Calculated properties

Calculations on the O-decorated Σ5(001) twist GB in fcc-Al (solute concentration per unit boundary area: 1.25 nm⁻²) with RPBE (remark: the same calculation in r2SCAN missed its lab check) yield a ΔE_seg of the lowest-energy segregation site vs. the most stable bulk Al site (negative = favourable) of -0.15 eV.